DFT results

We ran DFT-r2SCAN on Sn substituting for Ru at the Σ5 (310)[001] symmetric tilt grain boundary in CsCl-type RuAl (1.18 solute atoms per nm²) and found that its minimum Sn–Al separation is 2.54 Å, its minimum Sn–Ru separation is 2.58 Å, its Bader charge on the tin solute is -0.03 e and its GB expansion along the plane normal, referenced to the clean GB is 0.09 Å.